Calculated properties

[r2SCAN meta-GGA] Cu3Al5 [Pmmm, No. 47]: mean atomic volume = 14.0 Å3/atom